DFT results

crystal  system  method  result
gaseous MoCl4(NMe2)⁺  singlet, cation of: tetrachloro(dimethylamido)molybdenum  B2GP-PLYP-D3(BJ)//ωB97X-D3(BJ)  ΔE_elec(triplet − singlet) 0.81 eV
ligand-exchange pathway from MoF6 + AlCl3 to MoClF5 + AlCl2F in the gas phase  -  ωB97X-D3(BJ)  length of the first reactant's molybdenum–fluorine bond undergoing reaction 1.82 Å; Mayer bond order of the reacting Mo-F bond in the first reactant 0.97; Mo partial charge in the first reactant (Hirshfeld scheme) 1.15 e; Al–Cl bond length (reacting bond, second reactant) 2.07 Å; Mayer bond order in reactant 2 of the Al–Cl bond involved in the reaction 1.27; Al Hirshfeld charge (reactant 2) 0.54 e